First-principles data

| compound | symmetry | system | functional | work function φ [eV] |
|---|---|---|---|---|
| CuGa2Ni3Zr2 | P3m1, No. 156 | (11-20) face, film thickness 4.1 Å | r²SCAN | 4.3 |
| SrPdP | P213 | (001) surface, 6.4 Å film | r²SCAN | 3.7 |